trigonal Ta8MoGa2Sn (P-3m1, trigonal) by DFT-r2SCAN -> density 14.29 g/cm³, energy above competing phases 262 meV/atom, cohesive energy 6.48 eV/atom, states at Fermi level 1.00 per eV per atom
cubic Ga (Fm-3m, cubic) by r²SCAN+rVV10 -> density 6.60 g/cm³, cohesive energy 2.91 eV/atom, states at Fermi level 0.398 per eV per atom [experiment: Ga (Cmce): cohesive energy 2.78 eV per atom; Ga (alpha (A11), Cmce): density 5.91 g/cm³]
triclinic ordered W0.5Mo0.5O3 (P-1, triclinic) by r²SCAN+U -> density 5.92 g/cm³, energy above competing phases 7 meV/atom
rhombohedral Na2Mg2Zn15 (R-3m, rhombohedral) by DFT-r2SCAN -> density 5.77 g/cm³, energy above competing phases 60 meV/atom, cohesive energy 1.51 eV/atom, states at Fermi level 0.26 per eV per atom
monoclinic Ni2Ge3O8 (C2/m, monoclinic) by r²SCAN+U -> density 5.79 g/cm³, energy above competing phases 78 meV/atom
Hf2TeSe2S (P2/m) by DFT-r2SCAN -> density 6.64 g/cm³, energy above competing phases 13 meV/atom
MgHgSeS (R3m) by r²SCAN+rVV10 -> density 5.44 g/cm³, energy above competing phases 99 meV/atom, cohesive energy 2.96 eV/atom
In4AsP3 (Pmn21) by r²SCAN+rVV10 -> density 4.99 g/cm³, energy above competing phases 7 meV/atom, cohesive energy 3.38 eV/atom